DFT results

We ran r2SCAN meta-GGA on Li2BaSi (Pmmn) and found that its reflectivity at 450 nm is 45 %, its reflectivity at 550 nm is 43 %, its reflectivity at 633 nm is 42 % and its reflectivity at 650 nm is 42 %. When Hf3 O8 Zr1 (I-42m, tetragonal) is calculated with r2SCAN shifted to the HSE06 gap, the absorption threshold for vertical transitions at α = 1 μm⁻¹ is 6.24 eV, the theoretical E_onset − Eg is 0.08 eV, the absorption threshold for vertical transitions at α = 10 μm⁻¹ is 6.40 eV, the absorption coefficient at 589 nm from direct transitions is 0.00 per μm and the ideal solar cell efficiency for a 0.5 μm thick absorber with direct absorption only is 0.0 %. We ran r2SCAN meta-GGA on La5 Ni2 Te1 (I4/mcm, tetragonal) and found that its color coordinate L* is 77, its CIELAB a* is -3, its CIELAB yellow-blue coordinate b* is 3 and its C* is 4. When Ag2 Bi1 Ga1 (R-3m, rhombohedral) is calculated with r2SCAN meta-GGA, the volume per atom is 22 Å³/atom. When Y2 Zr1 (I4/mmm, tetragonal) is calculated with r2SCAN meta-GGA (remark: metallic, and in good metals electrons carry most of the heat), the K/G is 1.83, the longitudinal sound velocity vL is 3.74 km/s, the vt is 2.10 km/s, the average sound velocity is 2.34 km/s, the characteristic Debye temperature Θ is 224 K and the minimum phonon thermal conductivity is 0.46 W/m·K. When CaMgCd4 (C2/m) is calculated with r2SCAN meta-GGA, the density of states at the Fermi level is 0.40 per eV per atom. We ran r2SCAN meta-GGA on Bi1 Mo1 Ti4 (C2/m, monoclinic) and found that its color coordinate L* is 79, its CIELAB a* is 0.00, its CIELAB yellow-blue coordinate b* is 1 and its C* is 1. We ran r2SCAN meta-GGA on Y3ScAg2 (P4/mmm) and found that its elastic modulus c11 is 98.1 GPa, its elastic modulus c12 is 38.6 GPa, its elastic modulus c13 is 44.4 GPa, its elastic modulus c33 is 92.3 GPa, its elastic modulus c44 is 37.3 GPa and its elastic modulus c66 is 30.7 GPa. When C2 Co1 Yb1 (Amm2, orthorhombic) is calculated with r2SCAN meta-GGA, the absolute local spin moment on Yb including SOC is 0.38 μ_B, the absolute local spin moment on Co including SOC is 0.46 μ_B and the total spin magnetization with SOC is 0.81 μB per formula unit. When C10H10BrNS (P-1) is calculated with r2SCAN+rVV10, the average electron effective mass is 16.00 m0. We ran r2SCAN+rVV10 on Ag2 Rb1 Sb1 Se4 (I-42m, tetragonal) and found that its E(VB) − E(VB−1) is 1.06 eV. When Co5 Ir1 (C2/m, monoclinic) is calculated with r2SCAN meta-GGA, the ΔHf is 0.0 eV per atom. When Bi3 La2 Mg1 Rh4 (P-4m2, tetragonal) is calculated with r2SCAN meta-GGA, the real part of the dielectric constant at a wavelength of 633 nm is 4.6 and the imaginary part of the dielectric constant at a wavelength of 633 nm is 18. When Ba2 Bi1 In1 Pd6 (C2/m, monoclinic) is calculated with r2SCAN meta-GGA, the ΔHf is -0.6 eV per atom. We ran r2SCAN meta-GGA on Y2AsS (R-3m) and found that its volume per atom is 23 Å³/atom. We ran r2SCAN+rVV10 on Br1 Cl5 Cs2 Hf1 (I4mm, tetragonal) and found that its E(VB) − E(VB−1) is 0.00 eV.